Calculated properties

We ran r2SCAN+rVV10 on Y$_5$Se$_5$S$_2$ [C2/m, #12] and found that its Y-4d N(E$_F$) per eV per Y atom is 0.26, its Se-4p N(E$_F$) per eV per Se atom is 0.027 and its S-3p N(E$_F$) per eV per S atom is 0.015.
We ran r2SCAN on TiRuRhZn [P4mm, #99] and found that its stiffness coefficient c$_{11}$ is 338 GPa, its stiffness coefficient c$_{12}$ is 154 GPa, its stiffness coefficient c$_{13}$ is 151 GPa, its stiffness coefficient c$_{33}$ is 313 GPa, its stiffness coefficient c$_{44}$ is 82.0 GPa and its stiffness coefficient c$_{66}$ is 110 GPa.
We ran r2SCAN on Y$_3$MnRh$_8$ [R3m, #160] and found that its shortest Rh–Rh distance is 2.60 angstrom, its NN Mn–Rh separation is 2.97 angstrom and its NN Y–Rh separation is 2.97 angstrom.
We ran r2SCAN on Li$_4$Th$_3$Sn$_4$ [Immm, #71] and found that its N(E$_F$) including spin-orbit coupling is 0.39 per eV per atom.
We ran r2SCAN+U shifted to the HSE06 gap on Na$_2$CrCl$_6$ [P2$_1$/c, #14] and found that its RI (long-wavelength limit) is 2.33, its ion-clamped dielectric constant is 5.42, its index of refraction at 589 nm is 1.11, its optical birefringence (λ → ∞) is 0.411, its birefringence value (Δn) at λ = 589 nm is 0.501 and its energy at which direct absorption first reaches 1 per micrometre is 1.28 eV.
When Sr4MgFe2O6S2 [P-4m2] is calculated with r2SCAN, the bulk modulus B is 90 GPa.
We ran r2SCAN on MgTa3B8 [P6/mmm] and found that its ε$_1$ at 633 nm is -7.0 and its imaginary part of the dielectric constant at a wavelength of 633 nm is 18.
We ran r2SCAN+rVV10 on Ag2ZnSnTe4 [I-4] and found that its conduction-band density-of-states effective mass is 0.076 m0, its effective DOS N$_c$ (T = 300 K) is 5.3e+17 per cm³, its splitting between the lowest and second-lowest conduction bands is 1.46 eV, its effective hole mass is 0.42 m0, its hole density-of-states effective mass is 0.52 m0 and its effective density of states in the valence band at room temperature is 9.3e+18 per cm³.